We ran PBEsol on Ge1 Ru4 Si3 (space group R3, #146) (-2.4% uniaxial strain along [1-100]) and found that its strain energy Es is 7.108 meV per atom and its uniaxial stress σ (positive in tension) is -7.233 GPa.
We ran MACE-MPA-0 (machine-learned potential) on La6SbBi5 (space group C2/m) (+0.75% uniaxial strain along [100]) and found that its strain energy Es is 0.438 meV per atom and its uniaxial stress σ (positive in tension) is 0.507 GPa.
When Ga3 Mn2 (space group P-3m1, #164) (-3.6% biaxial strain in the (0001) plane, other dimensions held) is calculated with LDA, the strain energy Es is 48.21 meV per atom and the average in-plane stress (tensile positive) is -17.17 GPa.
We ran rev-vdW-DF2 on Pt1 S6 Sn1 Ti1 (space group P3m1, #156) (+1.6% biaxial strain in the (0001) plane) and found that its strain energy Es is 5.251 meV per atom and its average in-plane stress (tensile positive) is 2.561 GPa.
We ran PET-OMat-S+D3(BJ) (machine-learned potential) on TiCl2 (titanium(II) chloride) (space group Fmm2, #42) (-0.5% biaxial strain in the (010) plane) and found that its strain energy Es is 0.459 meV per atom and its average in-plane stress (tensile positive) is -0.780 GPa.
When Ce2 Cu1 Mg4 Pt1 (space group Amm2, #38) (+1.12% shear strain between [100] and [010]) is calculated with PET-OMat-S (machine-learned potential), the strain energy Es is 0.447 meV per atom and the shear stress σs is 0.559 GPa.
When VNbWRu3 (space group P4mm) (-1.6% biaxial strain in the (001) plane) is calculated with PET-MAD-S 1.6 (machine-learned potential), the strain energy Es is 8.841 meV per atom and the average in-plane stress (tensile positive) is -5.981 GPa.
When Fe13 Ge3 (space group Pm-3m, #221) (-1.5% uniaxial strain along [111]) is calculated with HSE06 (remark: doubtful), the strain energy Es is 2.405 meV per atom and the uniaxial stress σ (positive in tension) is -3.867 GPa.
We ran SevenNet-l3i5 (machine-learned potential) on hexagonal close-packed nickel (+0.75% shear strain between [0001] and [1-100]) and found that its strain energy Es is 0.127 meV per atom and its shear stress σs is 0.496 GPa.
We ran PET-OMat-S (machine-learned potential) on beta-CuCNS (space group R3m, #160) (-3% biaxial strain in the (10-10) plane, other dimensions held) and found that its strain energy Es is 17.23 meV per atom and its average in-plane stress (tensile positive) is -5.634 GPa.
When B2 Fe2 Hf1 (space group I4/mmm, #139) (+0.75% biaxial strain in the (001) plane) is calculated with MACE-MPA-0 (machine-learned potential), the strain energy Es is 1.522 meV per atom and the average in-plane stress (tensile positive) is 3.077 GPa.
When Ir1 V5 (space group Cmmm, #65) (+3% biaxial strain in the (100) plane, other dimensions held) is calculated with PET-OMAD-S (machine-learned potential), the strain energy Es is 31.64 meV per atom and the average in-plane stress (tensile positive) is 12.11 GPa.